Simulation summary

r²SCAN+rVV10 run on perovskite SrTiO3 with 1 Sc for Ti and 1 interstitial H in 8 formula units, lowest arrangement found, stress-free, space group P1, pseudocubic axes a ≤ b ≤ c (remark: this method missed its lab check; the cell is polar, so this may be a frozen ferroelectric's response; omits the quantum motion that keeps real SrTiO3 non-polar) finished: soft-mode share of the a-axis lattice permittivity = 0.25